PBEsol gives SnIn₂ZnO₆ [R3, rhombohedral] (+2.4% [0001] uniaxial strain) a softest optical mode frequency at q = 0 (negative if unstable) of 101.7 cm⁻¹.
MACE-MPA-0 (machine-learned potential) gives InY₂La [P4/mmm, tetragonal] a softest optical mode frequency at q = 0 (negative if unstable) of 67.23 cm⁻¹.